First-principles data

compound; system; functional; remark; isotropic ¹¹B hyperfine coupling constant [MHz]; dipolar hyperfine coupling T of ¹¹B (A∥ = a_iso + 2T) [MHz]
zinc-blende boron nitride; complex of Si at the B position and the B vacancy (SiB–VB), charge +1, spin 3/2, about Cs symmetry, nucleus: B with 4 N at 1.53 to 1.58 Å, 1.53 Å from the atom with the most spin; r²SCAN on HSE06 geometries; in a test radical the isotropic part was over 25% off the all-electron value; -7.61; 1.08